compound & space group & functional & remark & result \\
\hline
ZrNiAuAl & P6$_{3}$mc & DFT (r2SCAN) & - & electric field gradient (EFG) V$_{zz}$ at zirconium nuclei -6.85 ×10²¹ V/m²; electric field gradient asymmetry η at the zirconium nucleus 0.00; magnitude of the Zr quadrupole coupling constant 29.1 MHz; highest NQR transition frequency for Zr 8.74 MHz; electric field gradient (EFG) V$_{zz}$ at nickel nuclei 0.86 ×10²¹ V/m²; electric field gradient asymmetry η at the nickel nucleus 0.00 \\
C4H10N2O2 & Pnma & r²SCAN+rVV10 shifted to the HSE06 gap & - & n (E ∥ a, λ = 589 nm) 1.44; RI at 589 nm (along b) 1.64; n (E ∥ c, λ = 589 nm) 1.50 \\
Sc$_{3}$Rh$_{2}$Zn & P4/mmm & DFT (r2SCAN) & - & CIELAB lightness L* 73; colour parameter a* 5; CIE 1976 b* coordinate 12; colour coordinate C* (CIELAB) 13 \\
WMo$_{2}$Cl$_{12}$ & P$\bar{3}$1m & r²SCAN+U+rVV10 & - & AFM–PM transition temperature T$_{N}$ 51 K; T$_{MF}$ 137 K; Curie–Weiss θ -134 K; magnon bandwidth 24 meV; max. magnon speed 9.4 km s⁻¹ \\
Na2Mn(SeO4)2·2H2O & P21/c & r²SCAN+U & - & magnitude of the Mn quadrupole coupling constant 22.2 MHz; highest NQR transition frequency for Mn 6.13 MHz; electric field gradient (EFG) V$_{zz}$ at selenium nuclei -2.26 ×10²¹ V/m²; electric field gradient asymmetry η at the selenium nucleus 0.65 \\
ScMnPt$_{2}$ & P4/mmm & DFT (r2SCAN) & metallic, and in good metals electrons carry most of the heat & B/G 2.32; longitudinal speed of sound 4.50 km s⁻¹; transverse elastic wave velocity v$_{t}$ 2.35 km s⁻¹; average sound velocity 2.63 km s⁻¹; θ$_{D}$ 311 K; theoretical minimum κ$_{L}$ 0.81 W/m·K \\
Cs$_{2}$Pt$_{3}$NpS$_{6}$ & Fmmm & r²SCAN+rVV10 shifted to the HSE06 gap & - & computed absorption onset relative to the band gap 0.10 eV; energy at which direct absorption first reaches 10 per micrometre 2.21 eV; coefficient of direct absorption for 589 nm light 0.63 per μm; ideal solar cell efficiency for a 0.5 μm thick absorber with direct absorption only 19.7 % \\
Ac$_{2}$FeRhO$_{6}$ & P2$_{1}$/c & r²SCAN+U shifted to the HSE06 gap & - & RI at 589 nm (along b) 2.52; n (λ = 589 nm, E at 15° to c) 2.53; real part of the refractive index at 589 nm with the electric field 21° off the a axis 2.55 \\